Simulation summary

TmCu4Al8 in I4/mmm / r2SCAN / optical dielectric constant (real part, 633 nm) -4.3 / imaginary part of the relative permittivity at 633 nm 34
CoNi₃P₂ in Ibam, no. 72 / r2SCAN / optical dielectric constant (real part, 633 nm) 1.3 / imaginary part of the relative permittivity at 633 nm 16